{"formula": "4H-SiC", "case": "Cd_Si, on the hexagonal site of Si, net spin 2 μB at charge 0 and 1 μB at charge -1", "xc": "r2SCAN", "remark": "this method missed its lab check", "charge-state transition level (0/1-) referenced to the VBM [eV]": 0.67, "charge-state transition level (0/1-) under the CBM [eV]": 1.94}
{"formula": "hexagonal La2O3", "sg": "#164", "case": "As_La", "xc": "HSE06", "remark": "r2SCAN misplaces the host's 4f levels; the host's gap may be too narrow", "charge-state transition level (2+/0) referenced to the VBM [eV]": 2.42, "charge-state transition level (2+/0) under the CBM [eV]": 2.86}
{"formula": "wurtzite GaN", "sg": "#186", "case": "Pb_Ga, in its lowest form at each charge", "xc": "r2SCAN", "remark": "not checked against measurements", "charge-state transition level (1+/0) referenced to the VBM [eV]": 1.93, "pressure coefficient of the (+1/0) charge transition level with respect to the valence band edge [meV/GPa]": 21, "rate of change with pressure of E_C − E_T for the (+1/0) level [meV/GPa]": 15}
{"formula": "neighbouring pair of Se vacancies, one in the top and one in the bottom Se sublayer, in free-standing monolayer 1T-SnSe2", "xc": "r2SCAN+rVV10", "remark": "such values missed their lab check", "charge-state transition level (2+/1+) referenced to the VBM [eV]": -0.05, "charge-state transition level (2+/1+) under the CBM [eV]": 1.16, "vacuum-aligned ε(+2/+1) [eV]": -6.39, "charge-state transition level (1+/0) referenced to the VBM [eV]": 0.53, "charge-state transition level (1+/0) under the CBM [eV]": 0.57, "vacuum-aligned ε(+1/0) [eV]": -5.80}